At the r²SCAN with semicore states level, an In atom (bonded to 5 O at 2.08 to 2.16 Å) in low-density amorphous structure of InGaZnO4 at 4.75 grams per cubic centimetre (defect-free, quenched sample 4) (remark: such values missed their lab check, which had only other elements; a learned potential made the glass) shows a quadrupole coupling constant C_Q of ¹¹⁵In of 263 MHz.